DFT results

With PBEsol, Reuss's bound at 300 K, we obtain for WOs3 (P6_3/mmc) a PBEsol Reuss bulk modulus K_R at 300 K of 392.2 GPa.
Calculations on FeCoB2 (Pmc2_1) with PBEsol, Reuss's bound at 300 K yield a PBEsol Reuss bulk modulus K_R at 300 K of 304.3 GPa.
Calculations on ScSbO4 (Cmmm) with PBEsol, Reuss's bound at 300 K yield a PBEsol Reuss bulk modulus K_R at 300 K of 170.7 GPa.